Calculations on the Cd_Si defect in 3C-SiC [F-43m] (charge state -2, free-carrier scattering neglected, defect concentration 1 × 10²⁰ cm⁻³, T = 300 K, RTA) with PBEsol (partly with r²SCAN force constants) + T-matrix and Boltzmann transport (remark: the same calculation in r2SCAN missed its lab check on dopants that give free carriers; the defect's scattering is probably a little low; may not be converged in the phonon mesh; from a small supercell, whose images affect the defect strongly) yield a phonon frequency at 50% thermal conductivity accumulation of 3.0 THz and a MFP at the 50% point of the phonon thermal conductivity accumulation function of 250 nm. Calculations on the Al_Zn defect in ZnInGaO4 [R3m] (single-mode RTA at T = 300 K, ordered approximant, net defect charge +1 e, 1×10²⁶ defects/m³, e-ph scattering omitted) with HSE06 (partly with r²SCAN force constants) + T-matrix and Boltzmann transport (remark: the same calculation in r2SCAN missed its lab check on dopants that give free carriers; the defect's scattering is probably a little low; the real, disordered material conducts heat much less well) yield a phonon frequency at 50% thermal conductivity accumulation of 1.7 THz and a MFP at the 50% point of the phonon thermal conductivity accumulation function of 200 nm. With PBEsol (partly with r²SCAN force constants) + T-matrix and Boltzmann transport, we obtain for the Fe_Ga defect in beta-Ga2O3 [C2/m] (octahedral Ga site, neutral, 5 unpaired electrons, 1e20 defects/cm³, 300 K, relaxation-time approximation) (remark: the same calculation in r2SCAN missed its lab check; leaves out scattering by the defect's spin or reorientation; the change in the bonds probably reaches beyond the atoms calculated) a phonon frequency at 50% thermal conductivity accumulation of 2.2 THz and a MFP at the 50% point of the phonon thermal conductivity accumulation function of 67 nm. Calculations on the Mo_B defect in zinc blende BP (within the relaxation time approximation at 300 K, 1 × 10^20 defects per cm^3, each with charge +1 and 2 unpaired electrons, no scattering by free carriers) with r²SCAN + T-matrix and Boltzmann transport (remark: this method missed its lab check on dopants that give free carriers; leaves out scattering by the defect's spin or reorientation) yield a phonon frequency at 50% thermal conductivity accumulation of 5.2 THz and a MFP at the 50% point of the phonon thermal conductivity accumulation function of 96 nm. Calculations on Se on N's site in wurtzite AlN [P63mc] (charge -1, no free-carrier scattering, 1e20 defects/cm³, 300 K, relaxation-time approximation) with r²SCAN + T-matrix and Boltzmann transport (remark: this method missed its lab check on dopants that give free carriers; the defect's scattering is probably a little low) yield a phonon frequency at 50% thermal conductivity accumulation of 2.8 THz and a MFP at the 50% point of the phonon thermal conductivity accumulation function of 610 nm. Calculations on the Mg_Ga defect in GaP (charge state -1, free-carrier scattering neglected, defect concentration 1 × 10²⁰ cm⁻³, T = 300 K, RTA) with HSE06 (partly with r²SCAN force constants) + T-matrix and Boltzmann transport (remark: the same calculation in r2SCAN missed its lab check on dopants that give free carriers; the defect's scattering is probably a little low) yield a phonon frequency at 50% thermal conductivity accumulation of 1.8 THz and a MFP at the 50% point of the phonon thermal conductivity accumulation function of 620 nm. With r²SCAN + T-matrix and Boltzmann transport, we obtain for As on Mg's site in MgO [Fm-3m] (charge +3, no free-carrier scattering, 1e20 defects/cm³, 300 K, relaxation-time approximation) (remark: this method missed its lab check on dopants that give free carriers; the defect's scattering is probably a little low) a phonon frequency at 50% thermal conductivity accumulation of 5.6 THz and a MFP at the 50% point of the phonon thermal conductivity accumulation function of 31 nm. Calculations on C [Fd-3m] (300 K, relaxation-time approximation) with r²SCAN + Boltzmann transport (3- and 4-phonon and isotope scattering) yield a phonon frequency at 10% thermal conductivity accumulation of 3.0 THz, a phonon frequency at 50% thermal conductivity accumulation of 14 THz and a phonon frequency at 90% thermal conductivity accumulation of 23 THz. With HSE06 (partly with r²SCAN force constants) + T-matrix and Boltzmann transport, we obtain for the Ni_i defect in AlAs (uncharged defects at 1E20/cm3, 300 K, relaxation-time approx.) (remark: the same calculation in r2SCAN missed its lab check; rough, as an atom is too loosely held to be harmonic) a phonon frequency at 50% thermal conductivity accumulation of 1.6 THz and a MFP at the 50% point of the phonon thermal conductivity accumulation function of 250 nm. Calculations on the Ag_i defect in Si (charge state +1, free-carrier scattering neglected, defect concentration 1 × 10²⁰ cm⁻³, T = 300 K, RTA) with HSE06 (partly with r²SCAN force constants) + T-matrix and Boltzmann transport (remark: the same calculation in r2SCAN missed its lab check on dopants that give free carriers) yield a phonon frequency at 50% thermal conductivity accumulation of 2.6 THz and a MFP at the 50% point of the phonon thermal conductivity accumulation function of 210 nm. Calculations on the N_i defect in alpha-Al2O3 [R-3c] (charge state -3, free-carrier scattering neglected, defect concentration 1 × 10²⁰ cm⁻³, T = 300 K, RTA) with r²SCAN + T-matrix and Boltzmann transport (remark: this method missed its lab check on dopants that give free carriers; the defect's scattering is probably a little low) yield a phonon frequency at 50% thermal conductivity accumulation of 3.8 THz and a MFP at the 50% point of the phonon thermal conductivity accumulation function of 74 nm. With PBEsol (partly with r²SCAN force constants) + T-matrix and Boltzmann transport, we obtain for Fe on In's site in bixbyite In2O3 [Ia-3] (S6-symmetric In site, charge +2, 3 unpaired electrons, no free-carrier scattering, 1e20 defects/cm³, 300 K, relaxation-time approximation) (remark: the same calculation in r2SCAN missed its lab check on dopants that give free carriers; the defect's scattering is probably a little low; leaves out scattering by the defect's spin or reorientation; the change in the bonds probably reaches beyond the atoms calculated) a phonon frequency at 50% thermal conductivity accumulation of 1.3 THz and a MFP at the 50% point of the phonon thermal conductivity accumulation function of 130 nm. Calculations on the H_i defect in c-BN (charge state -1, free-carrier scattering neglected, defect concentration 1 × 10²⁰ cm⁻³, T = 300 K, RTA) with PBEsol (partly with r²SCAN force constants) + T-matrix and Boltzmann transport (remark: the same calculation in r2SCAN missed its lab check on dopants that give free carriers; the defect's scattering is probably a little low) yield a phonon frequency at 50% thermal conductivity accumulation of 6.4 THz and a MFP at the 50% point of the phonon thermal conductivity accumulation function of 470 nm. With PBEsol (partly with r²SCAN force constants) + T-matrix and Boltzmann transport, we obtain for the Te_Sb defect in GaSb (charge state +1, free-carrier scattering neglected, defect concentration 1 × 10²⁰ cm⁻³, T = 300 K, RTA) (remark: the same calculation in r2SCAN missed its lab check on dopants that give free carriers; the defect's scattering is probably a little low; the host's gap nearly or wholly closes in this functional) a phonon frequency at 50% thermal conductivity accumulation of 1.1 THz and a MFP at the 50% point of the phonon thermal conductivity accumulation function of 430 nm. With PBEsol (partly with r²SCAN force constants) + T-matrix and Boltzmann transport, we obtain for the P_As defect in InAs (uncharged defects at 1E20/cm3, 300 K, relaxation-time approx.) (remark: the same calculation in r2SCAN missed its lab check; the host's gap nearly or wholly closes in this functional) a phonon frequency at 50% thermal conductivity accumulation of 1.0 THz and a MFP at the 50% point of the phonon thermal conductivity accumulation function of 330 nm. Calculations on the Au_Ga defect in GaN (within the relaxation time approximation at 300 K, 1 × 10^20 defects per cm^3, each with charge +1 and 3 unpaired electrons, no scattering by free carriers) with HSE06 (partly with r²SCAN force constants) + T-matrix and Boltzmann transport (remark: the same calculation in r2SCAN missed its lab check on dopants that give free carriers; the defect's scattering is probably a little low; leaves out scattering by the defect's spin or reorientation; from a small supercell, whose images affect the defect strongly) yield a phonon frequency at 50% thermal conductivity accumulation of 3.0 THz and a MFP at the 50% point of the phonon thermal conductivity accumulation function of 200 nm. With PBEsol (partly with r²SCAN force constants) + T-matrix and Boltzmann transport, we obtain for the O_P defect in zinc blende AlP [F-43m] (BTE-RTA, T = 300 K, off-centre O with q = -1, n_def = 1 × 10^20 cm^-3, phonon–electron scattering omitted) (remark: the same calculation in r2SCAN missed its lab check on dopants that give free carriers; the defect's scattering is probably a little low) a phonon frequency at 50% thermal conductivity accumulation of 1.9 THz and a MFP at the 50% point of the phonon thermal conductivity accumulation function of 370 nm. With HSE06 (partly with r²SCAN force constants) + T-matrix and Boltzmann transport, we obtain for the C_Ge defect in Ge (uncharged defects at 1E20/cm3, 300 K, relaxation-time approx.) (remark: the same calculation in r2SCAN missed its lab check) a phonon frequency at 50% thermal conductivity accumulation of 1.2 THz and a MFP at the 50% point of the phonon thermal conductivity accumulation function of 760 nm. With HSE06 (partly with r²SCAN force constants) + T-matrix and Boltzmann transport, we obtain for the I_P defect in InP (charge state +2, free-carrier scattering neglected, defect concentration 1 × 10²⁰ cm⁻³, T = 300 K, RTA) (remark: the same calculation in r2SCAN missed its lab check on dopants that give free carriers; the defect's scattering is probably a little low) a phonon frequency at 50% thermal conductivity accumulation of 0.78 THz and a MFP at the 50% point of the phonon thermal conductivity accumulation function of 760 nm. Calculations on the Ge_Si defect in beta-Si3N4 [P6_3/m] (BTE-RTA, T = 300 K, n_def = 1 × 10^20 cm^-3, charge q = -2, Ge relaxed into a vacancy–Ge_i-like complex, phonon–electron scattering omitted) with PBEsol (partly with r²SCAN force constants) + T-matrix and Boltzmann transport (remark: the same calculation in r2SCAN missed its lab check on dopants that give free carriers; the defect's scattering is probably a little low; may not be converged in the phonon mesh; this method makes the pure crystal's conductivity far too high) yield a phonon frequency at 50% thermal conductivity accumulation of 2.6 THz and a MFP at the 50% point of the phonon thermal conductivity accumulation function of 260 nm. Calculations on substitutional copper on the boron site in zincblende boron monoarsenide (q = -2, defect density 1×10²⁰ cm⁻³, RTA at 300 K, without phonon-carrier scattering) with HSE06 (partly with r²SCAN force constants) + T-matrix and Boltzmann transport (remark: the same calculation in r2SCAN missed its lab check on dopants that give free carriers) yield a phonon frequency at 50% thermal conductivity accumulation of 2.8 THz and a MFP at the 50% point of the phonon thermal conductivity accumulation function of 210 nm. With HSE06 (partly with r²SCAN force constants) + T-matrix and Boltzmann transport, we obtain for the Mg_Ge defect in zinc blende Ge0.5Si0.5 (BTE-RTA, 300 K, ordered host, q = 0, spin moment 2 μ_B per defect, n_def = 1 × 10²⁰ cm⁻³) (remark: the same calculation in r2SCAN missed its lab check; leaves out scattering by the defect's spin or reorientation; the change in the bonds probably reaches beyond the atoms calculated; rough, as its electronic state depends on the k-points; the real, disordered material conducts heat much less well) a phonon frequency at 50% thermal conductivity accumulation of 1.4 THz and a MFP at the 50% point of the phonon thermal conductivity accumulation function of 550 nm.